rev-vdW-DF2 run on ZnSeO4 in I41/a, +1.5% uniaxial strain along [100], other dimensions held finished: optical transition energy (median) = 8.223 eV
DFT (PBEsol) run on monoclinic Br2 Pb3 Te2 in C2/m finished: optical transition energy (median) = 2.845 eV
HSE06+BSE run on B3 magnesium selenide, -1.5% biaxial strain in the (001) plane finished: optical transition energy (median) = 5.331 eV
DFT (PBEsol) run on monoclinic Cu2 O3 S1 in P21/c, +1.6% biaxial strain in the (010) plane, other dimensions held finished: optical transition energy (median) = 5.365 eV, total energy per atom referenced to zero strain = 2.408 meV per atom, half-trace of the in-plane stress tensor (compression negative) = 2.595 GPa
MVS run on tetragonal ordered Cs0.5K0.5CaSb in P4mm, on the lattice of CsKCa2Bi2 finished: optical transition energy (median) = 4.216 eV
DFT (PBEsol) run on monoclinic Ge1 Rh1 S1 in P21/c, on the lattice of RhSnS finished: optical transition energy (median) = 1.764 eV
HSE06+BSE run on triclinic H1 In1 O3 Te1 in P-1 finished: optical transition energy (median) = 6.273 eV
DFT (PBEsol) run on monoclinic Ag1 In1 O1 S1 in P21/c finished: optical transition energy (median) = 4.273 eV
AM05 run on orthorhombic ZnGeP2 (ZGP) in Fdd2 finished: optical transition energy (median) = 3.943 eV
DFT (r2SCAN) run on rhombohedral Mg1 S4 Te2 Zn5 in R3 finished: optical transition energy (median) = 6.013 eV
HLE17 run on tetragonal Ge1 O3 Zr1 in P4mm finished: optical transition energy (median) = 6.813 eV
optPBE-vdW run on orthorhombic Ba3 F2 Sn1 in Cmcm, at 1 GPa finished: optical transition energy (median) = 1.908 eV
GW (G0W0 from HSE06) run on cubic C2 N4 Si1 in Pn-3m, +1.2% biaxial strain in the (111) plane finished: optical transition energy (median) = 9.949 eV
DFT (PBEsol) run on trigonal Al1 B2 N2 P1 in P3m1 finished: optical transition energy (median) = 7.302 eV
DFT-LDA run on Ga2SeSTe in Cc, +4.5% shear strain between [010] and [001] finished: optical transition energy (median) = 4.599 eV
SCAN+rVV10 run on post-perovskite magnesium metasilicate, -3% biaxial strain in the (001) plane, other dimensions held finished: optical transition energy (median) = 15.19 eV